Formula; Space group; Method; Result
Mg2CdZnSe4; P-4m2; r2SCAN+D4; electron effective mass 0.17 electron masses
HfZrInGa; P4mm; optB88-vdW; "density of states within about 0.2 eV of the Fermi level 0.682 states/eV per atom; mean Fermi velocity 4.200 10⁵ m/s"
anti-CdI2-type dititanium monoxide; -; optB88-vdW; "resistivity times mean free path, ρλ (in the basal plane) 22.00 10⁻¹⁶ Ω m²; resistivity times mean free path, ρλ (along c) 11.17 10⁻¹⁶ Ω m²"
Ta4Co3; P6/mmm; EAM (force field); lowest optical phonon at the zone centre (negative if imaginary) 74.39 cm⁻¹